Computed values

formula & symmetry & system & functional & remark & result \\
\hline
dissociation of adsorbed CH3C(O)CHCHC(CC)CC into adsorbed CH2C(O)CHCHC(CC)CC and H on Ru(10-11) & - & - & rev-vdW-DF2 & not checked against measurements & reaction energy (each species adsorbed separately) -0.51 eV \\
gaseous GaFCl & - & name: chlorofluorogallium & PBE0-D3(BJ)//ωB97X-D3(BJ) & not checked against measurements & vertical ionization energy 9.85 eV; adiabatic ionization energy 8.68 eV; vertical electron affinity 2.34 eV; adiabatic electron affinity 2.90 eV; anion vertical detachment energy 3.42 eV \\
gaseous FeF2(CO)2 & - & name: dicarbonyldifluoroiron & ωB97M-V//ωB97X-D3(BJ) & - & Fe 3d share of the orbital emptied by vertical ionization 88 %; C 2p share of the orbital emptied by vertical ionization 5 %; root-mean-square radius of the orbital emptied by vertical ionization 1.1 Å \\
Br⁺ + B + 2e⁻ channel in the electron ionization of gas-phase BBr & - & - & PBE0-D3(BJ)//ωB97X-D3(BJ) & not checked against measurements & thermochemical threshold energy at 0 K 16.16 eV \\
SnO2:F (P42/mnm, 3.12% of the O sublattice, [F] = 1.7×10²¹ cm⁻³) & - & periodic charge-neutral doping, pristine r2SCAN lattice constants, SOC not included & TASK on r2SCAN geometries & not checked against measurements & band velocity relative to the undoped band's (corrected for the array's band folding, at the Fermi surface) 1; spectral weight kept by the unfolded band (at the Fermi surface) 98 %; share of the band on F (at the Fermi surface) 1.0 %; share of the band on the replaced atom before doping (at the Fermi surface) 1.5 % \\
one Al atom on free-standing pristine monolayer 1H-WSe2, at 2% biaxial tension & - & adsorbed state, relaxed & r2SCAN+rVV10 & this method missed its lab check & distance from the sheet's mid-plane 3.41 Å \\
polar orthorhombic ZrO2 (space group 29) with cation-site La at 6.25% and compensating O vacancies on 1.56% of the O sublattice & - & (001) film, εxx = εyy = 0%, single SQS cell (Zr30La2O63) & LDA & not checked against measurements & lattice constant a 5.239 Å; lattice constant b 5.041 Å; lattice constant c 5.077 Å \\
aqueous cleavage of the In-O bond of In(OH)2(H2O)-OSn(OH)3 (a cluster model of an oxide of In, Ga, Zn or Sn, such as IGZO or ITO) by H3PO4 & - & 3 additional explicit waters, etchant concentration 1 mol/L, via initial coordination of the entering group to the metal & r2SCAN-D4/SMD//B3LYP-D4 & this method missed its lab check; the metal has fewer neighbors than in many solids, so may react far more easily than its film; the metal may hold too few waters; ωB97M-V's barriers on metals are below measured ones; forms with a further bridge, which can be much lower, were left out & Gibbs energy barrier at 25 °C (largest rise from the reactants or any minimum reached first) 38.9 kJ/mol; log10 of the Eyring rate per bond in s⁻¹ (25 °C, 1 mol/L of etchant) 6.0 \\
C-type dysprosium(III) oxide & - & Si_O center & r²SCAN & - & unpaired electrons (charge -2) 0.0 \\
monoclinic Al7BN8 & No. 8 & Mo_Al center, ordered-alloy cell, site 4b, N coordination number 4, mean interatomic distance to these N atoms 1.90 Å & DD-RSH-CAM & less sure for a partly filled d or f shell; a charge may not be stable; the carriers may be the host's own & transition level above valence band (-2/-3) 5.71 eV; transition level below conduction band (-2/-3) 0.20 eV \\
fluorinated rutile-phase TiO2(110) in a rearranged configuration with bridging and terminal fluorine, at an adsorbed HF loading of 5.2/nm² & - & 1.15 nm² supercell & r2SCAN+rVV10 & a rebuilt layer, which a real surface needn't reach; sensitive to the slab's thickness & mean Bader charge before the modification (lifted surface O bonded to 2 H of the added atoms) -1.16 e; mean Bader charge after the modification (lifted surface O bonded to 2 H of the added atoms) -1.23 e; mean length of the intact back bonds to Ti before the modification (lifted surface O bonded to 2 H of the added atoms) 2.007 Å; mean length of the intact back bonds to Ti after the modification (lifted surface O bonded to 2 H of the added atoms) 2.085 Å \\
baddeleyite-type hafnium dioxide & - & Ru_Hf center, charge 0, spin 1, about C1 symmetry, nucleus: Ru with 6 O at 1.92 to 2.19 Å, part of the defect and with the most spin & r2SCAN on HSE06 geometries & not checked against measurements & quadrupole coupling eQVzz/h of ¹⁰¹Ru -215 MHz \\
gaseous Ru(CO)(PF3) & - & name: carbonyl(trifluorophosphine)ruthenium & B2GP-PLYP-D3(BJ)//ωB97X-D3(BJ) & not checked against measurements; a ground state's spin is unsure & vertical ionization energy 7.90 eV; adiabatic ionization energy 7.65 eV; adiabatic electron affinity 1.65 eV \\
self-trapped holes (a peroxide at charge +2) in amorphous InGaZnO4 of low density (5.24 g/cm³) & - & mean over sites at the top of the valence band & HSE06 & a learned potential made the glass; not checked against measurements, and a related check on crystals missed & transition level below conduction band (+2/0) 1.86 eV; transition level above valence band (+2/0) 0.65 eV \\
amorphous oxide with a metal composition of In:Ga:Zn = 2:1:1 & - & Zn atom (bonded to 5 O; 2.34 Å from the defect) at interstitial H (charge +1; as a hydroxyl; nearest metals Zn at 2.3 Å, Zn at 2.3 Å, In at 2.6 Å, Ga at 2.8 Å and In at 3.0 Å) & LAK on r2SCAN geometries & such values missed their lab check; a learned potential made the glass & quadrupole coupling C_Q of ⁶⁷Zn 8.8 MHz \\
Si(111) with each surface Si atom capped by one hydrogen atom & - & reaction Si-H* + MgCp2 → Si-Mg(C5H5)* + CpH (ligand exchange on a hydrogen-ended surface), cell area 1.15 nm² & transition-state theory on HSE06-D3(BJ)//r2SCAN+rVV10 with a ωB97M-V cluster correction & not checked against measurements & log10 of the rate constant of crossing the barrier in s⁻¹ (from the adsorbed state, 100 °C) -11.4; log10 of the rate constant of crossing the barrier in s⁻¹ (from the adsorbed state, 200 °C) -6.3; log10 of the rate constant of crossing the barrier in s⁻¹ (from the adsorbed state, 300 °C) -2.9; log10 of the rate constant of crossing the barrier in s⁻¹ (from the adsorbed state, 400 °C) -0.5 \\
clean RuAl(110) & - & surface Al atom (bonded to 6 Ru and 3 Al, and to O of the adsorbate; level with the adsorbate-free surface's top heavy atom) beside reacted N2O (split into N2 (on Ru) and O (on Al and Ru)), surface concentration Γ = 1.00 nm⁻² & r2SCAN ΔSCF on r2SCAN+rVV10 geometries & its lab check passed, but had no case like this; its calibration, in a metal, may not carry over; other products may be lower & core-level Al 2p3/2 binding energy (from the Fermi level, calibrated to one measured line) 72.06 eV \\
clean copper (100) surface & - & HfCl4 adsorbed on a full inhibitor layer of aniline (bound by aniline → C6H6N* + ½ H2; 3.9 per nm²), surface cell area 1.01 nm² & rev-vdW-DF2//r2SCAN+rVV10 & not checked against measurements & molecular adsorption energy (negative if bound) -0.52 eV \\
hexagonal gallium mononitride (GaN) & No. 186 & wurtzite phase, sheared on the (0001) plane in the [1-100] direction under 4 GPa constant confining pressure, remaining stresses relaxed, stress and strain measured from the hydrostatically compressed state & r²SCAN & - & strain enthalpy (at 21% shear strain) 139.1 meV/atom; strain enthalpy (at 24.5% shear strain) 184.5 meV/atom; strain enthalpy (at 28% shear strain) 233.6 meV/atom; strain enthalpy (at 31.5% shear strain) 285.0 meV/atom; strain enthalpy (at 33% shear strain) 306.8 meV/atom; strain enthalpy (at 35% shear strain) 336.4 meV/atom \\
cubic iridium (Ir) & No. 225 & unsupported (100) film with a thickness of 2.31 nm, made, [001] transport, 12 ML slab, 300 K & RPBE on rescaled r2SCAN geometries & not checked against measurements & ballistic conductance per width (Fermi level shifted by -0.2 eV) 48.5 G₀/nm; ballistic conductance per width (Fermi level shifted by -0.1 eV) 47.8 G₀/nm; ballistic conductance per width (Fermi level shifted by +0.1 eV) 51.1 G₀/nm; ballistic conductance per width (Fermi level shifted by +0.2 eV) 51.7 G₀/nm \\
Ga–O bond cleavage in Ga(OH)2(H2O)-OGa(OH)2(H2O) (a cluster model of Ga2O3) by HF2⁻ in aqueous solution & - & 3 additional explicit waters, etchant concentration 1 mol/L, via initial coordination of the entering group to the metal & LC-ωPBE-D3(BJ)/SMD//B3LYP-D4 & this method missed its lab check; rough, as its top isn't a saddle; the metal has fewer neighbors than in many solids, so may react far more easily than its film; the metal may hold too few waters; ωB97M-V's barriers on metals are below measured ones; forms with a further bridge, which can be much lower, were left out & Gibbs energy barrier at 25 °C (largest rise from the reactants or any minimum reached first) 17.3 kJ/mol; log10 of the Eyring rate per bond in s⁻¹ (25 °C, 1 mol/L of etchant) 9.8 \\
alpha-quartz silicon(IV) oxide & No. 154 & (H_i–C_Si) defect complex, charge +1, atom: O with 1 H at 0.97 Å and 1 Si at 1.63 Å, 1.0 Å from the defect & PBEsol ΔSCF on r2SCAN geometries & such values missed their lab check & core-level O 1s binding-energy shift (relative to the perfect crystal) 0.96 eV \\
cubic molybdenum (Mo) & No. 229 & interstitial C paired with Al substituting for Mo, 108-site cell, d_pair = 1.90 Å, 4 host neighbors in common, CN(C–Mo) = 5 & RPBE on rescaled r2SCAN geometries & not checked against measurements; the interaction reaches far, so further shells and periodic images may matter & binding energy (positive if they attract) 0.347 eV \\
α-aluminium oxide & - & P_i center & DD-RSH-CAM & a lower state may be missing; not converged with the cell's size; the host's gap may be too wide; this method missed its lab check & transition level above valence band (-1/-3) 8.21 eV; transition level below conduction band (-1/-3) 1.77 eV \\
H2O2 + GeH(OH)(SiH3)2 → H2O + GeH(OH)(SiH3)(OSiH3) (in water) & - & 1 M undissociated species in pure water, implicit solvent only & LC-ωPBE-D3(BJ)/SMD//B3LYP-D4 & checked against only a few measurements & Gibbs energy of reaction at 25 °C -440.9 kJ/mol \\
gaseous MgClI & - & name: chloroiodomagnesium & binary-encounter-Bethe (BEB) theory on Hartree-Fock orbitals with an ωB97M-V threshold & not checked against measurements & peak total electron-impact ionization cross section 11.3 Å²; electron energy at the peak of the ionization cross section 56 eV \\
O in the symmetric tilt Σ3(111)/[1-10] GB of fcc Al & - & X_Al substitutional at the GB, distance to GB plane 0.4 Å, one X atom per 0.83 nm² & r²SCAN & this method missed its lab check; the solute relaxes over 1 Å off that site & segregation energy from an interstitial site in bulk Al (negative if bound) 0.63 eV \\
gaseous Zn(GeH3)Cl & - & name: chloro(germyl)zinc & ωB97M-V without VV10//ωB97X-D3(BJ) & not checked against measurements & mean static electronic polarizability 11.4 Å³ \\
BC on Si-terminated C54-TiSi2(111) & - & - & RPBE//rev-vdW-DF2 & the same calculation in rev-vdW-DF2 missed its lab check & formation energy (against BH3(g), CH4(g) and H2(g)) 0.99 eV \\
the reaction Al(CH3)Cl2* → AlCl2* + CH3* on Rh(211) & - & - & r2SCAN+rVV10//rev-vdW-DF2 & the same calculation in rev-vdW-DF2 missed its lab check; the slab's lower magnetic state isn't used & activation barrier from the adsorbed reactant 0.07 eV; energy of the transition state relative to the gas-phase reactant -3.23 eV \\
polar orthorhombic ZrO2 (space group 29) with cation-site Mg at 3.12% and compensating O vacancies on 1.56% of the O sublattice & - & biaxially strained (+1%) (001) film, one Zr31MgO63 special quasi-random supercell, monodomain state, direction 1 the long axis and direction 3 the polar axis, with P measured from fluorite & r2SCAN+rVV10 & - & clamped-ion piezoelectric constant e33 0.60 C/m²; internal-strain part of the piezoelectric constant e33 -2.39 C/m²; clamped-ion elastic constant C33 409 GPa \\
Nb & Im-3m & Re migration by the vacancy mechanism, path: the lowest for long-range travel, on Nb's site, paired with a vacancy of Nb & PBEsol & this method makes the host too soft in shear; this method missed its lab check & slope of the migration barrier with tensile biaxial strain in the (110) plane (minimum over orientations) -43 meV/%; slope of the migration barrier with tensile biaxial strain in the (110) plane (maximum over orientations) 41 meV/%; slope of the migration barrier with tensile strain under uniaxial stress along [100] -1 meV/% \\